Computed values

Y3GaO6 in Cmc21, at 4 GPa; HSE (remark: without LO-TO splitting); highest zone-center phonon frequency: 698 cm⁻¹
InGa₃PSb₂As in Pmm2, No. 25; LDA (remark: without LO-TO splitting); highest zone-center phonon frequency: 317 cm⁻¹